DFT results

- YOF (yttrium oxyfluoride) in P2₁/c, #14, V_O center: HSE (remark: further charges may be stable) (-/2-) thermodynamic transition level above the valence band edge 6.41 eV, (-/2-) thermodynamic transition level below the conduction band edge 0.24 eV
- GeSiS3 in P21/c, Al on Si's site: HSE (remark: further charges may be stable) (0/-) thermodynamic transition level above the valence band edge 0.44 eV, (0/-) thermodynamic transition level below the conduction band edge 2.46 eV
- AlHg₂AgS₄ in I-42m, #121, Sr_Ag center: HSE (+/0) thermodynamic transition level above the valence band edge 1.57 eV, (+/0) thermodynamic transition level below the conduction band edge 0.00 eV
- Rb2CuTaSe4 in Fddd, Rb vacancy: r2SCAN+rVV10 with HSE06 band edges (remark: further charges may be stable) (0/-) thermodynamic transition level above the valence band edge 0.64 eV, (0/-) thermodynamic transition level below the conduction band edge 2.27 eV